First-principles data

Compound & Space group & System & Functional & Remark & Result \\
\hline
gaseous MoOCl(OtBu)⁺ & - & doublet, cation of: (tert-butoxo)chlorooxomolybdenum & ωB97X-D3(BJ) & - & Mo partial atomic charge (Hirshfeld) 1.03 e; Hirshfeld charge of the monatomic O ligand on the Mo center -0.21 e; Cl partial atomic charge (Hirshfeld) -0.03 e; OtBu Hirshfeld charge 0.22 e; Hirshfeld ρs(Mo) 0.92; Hirshfeld spin density on the terminal O of the central Mo atom 0.01 \\
fluorinated α-Al2O3(0001), with 15.3 F per nm² & - & reaction Al* + 3 F* + 2 SiH4(g) → Al vacancy + AlH2F(g) + 2 SiH3F(g) at a top Al atom (originally bonded to 3 O and 3 F), 1.37 nm² cell & RPBE//r2SCAN+rVV10 & r2SCAN+rVV10 missed its lab check on which materials etch & total reaction energy per atom removed 3.59 eV \\
Si(100)-(2×1), with one Br on each dimer atom & - & etch step (*Si)2(*SiBr)SiBr + H(g) → Si-H-Si, with the radical bridging the two atoms whose bond has parted (H• breaking the Si-Si back bond), 1.18 nm² cell & r2SCAN+rVV10 & the saddle covers only a later part of the step & silicon-hydrogen distance in the transition-state geometry, for the bond that forms 1.52 Å; Si-Si interatomic distance at the saddle point, a bond the reaction breaks 2.71 Å; lower bound on the imaginary frequency of the first-order saddle point 156 cm^-1 \\
a-In-Zn-O (cation ratio In:Zn = 1:3) & - & O atom (bonded to 1 In and 3 Zn; to 1 In and 4 Zn without the defect; 3.40 Å from the defect) at interstitial H (charge +1; as a hydroxyl; nearest metals Zn at 2.3 Å, Zn at 2.3 Å, Zn at 2.5 Å, Zn at 2.5 Å and In at 2.6 Å) & r²SCAN & not checked against measurements; a learned potential made the glass; without the cell's charged background, about 0.2 eV higher per unit of positive charge; with the core hole its sign may differ & initial-state contribution to the O 1s binding energy shift from the average over O atoms in the defect-free film 0.17 eV; defect-induced initial-state shift in the O 1s binding energy of the same atom 0.05 eV \\
the gas-phase ion-pair formation e⁻ + AlMe(PH3) → Al(PH3)⁺ + CH3⁻ + e⁻ & - & - & PBE0-D3(BJ)//ωB97X-D3(BJ) & not checked against measurements & thermodynamic threshold (T = 0 K) 8.28 eV \\
a 4-atom Sn cluster on Ru(0001), with a quarter layer of O in hcp hollows (2×2) & - & lowest form found, unreacted with the surface & r2SCAN+rVV10 & this method missed its lab check; the slab's magnetism may be an artefact & −E_form per atom of the adsorbed cluster, relative to isolated adatoms (positive = stable) -0.01 eV; detachment energy of one atom to an isolated adatom -0.36 eV; cluster binding energy per atom with respect to atoms in vacuum (> 0 if bound) 4.25 eV; E_frag (2 + 2 atoms, fragments adsorbed) 0.11 eV \\
the gas-phase dissociative electron attachment e⁻ + SiCpF2 → SiCpF + F⁻ & - & - & CCSD(T)//ωB97X-D3(BJ) & not checked against measurements & thermodynamic threshold (T = 0 K) 1.04 eV \\
SiMe2(NMe2)2 adsorbed on bare W(110) & - & coverage 0.88 per nm², reacted: split into SiC5H15N2 (on W) and CH3 (on W), 1 Si-C bond opened & rev-vdW-DF2 & the same calculation in r2SCAN+rVV10 missed its lab check; other products may be lower & energy of reactive adsorption from the gas phase, negative for exothermic adsorption -2.60 eV \\
C14 Laves phase CaLi₂ & - & r2SCAN-optimized geometry & r2SCAN + Boltzmann transport with a constant mean free path & this method missed its lab check; a component's sign depends on the scattering that is assumed; the bands' parts of the mean Hall coefficient nearly cancel, so unequal scattering could change even its sign & low-field Hall coefficient R0 for H ∥ a at T = 295 K 0.373 ×10⁻¹⁰ m³/C; 295 K low-field ordinary Hall coefficient (B along c, electrons negative, holes positive) -1.81 ×10⁻¹⁰ m³/C; ordinary RH at 295 K (low-field limit, directional average, negative if electron-like) -0.356 ×10⁻¹⁰ m³/C \\
amorphous In-Ga-Zn oxide (In:Ga:Zn = 3:1:1) & - & Zn atom (with a share of the trapped electrons; neighbours O at 1.95, 1.99 and 2.11 Å; nearest metal Ga at 2.34 Å; 3.88 Å from the defect) at interstitial H (charge -1; as a hydroxyl; nearest metals Zn at 2.3 Å, Zn at 2.4 Å, Ga at 2.5 Å, Ga at 2.6 Å and In at 2.6 Å) & r²SCAN & such values missed their lab check; a learned potential made the glass; it may ionize in a larger cell; metals trap two of the electrons, and in HSE06 such forms are almost never as stable as charge +1 & C_Q (e²qQ/h) of ⁶⁷Zn 20.8 MHz; quadrupolar asymmetry parameter ηQ 0.75 \\
hexagonal VSi₂(10-11) surface & P6₂22, #180 & outer planes as cut: Si2/Si/VSi/V at depths of 0.0/0.6/1.1/1.7 Å & RPBE//rev-vdW-DF2 & not checked against measurements & γ_surf (at mid-range chemical potentials) 1.92 J/m² \\
gas-phase reaction BBr3 + H2O → BBr2(OH) + HBr & - & - & PBE0-D3(BJ) & - & ΔrH(298 K) -63.2 kJ/mol; entropy of reaction at 298 K and 1 bar 5 J/(mol K) \\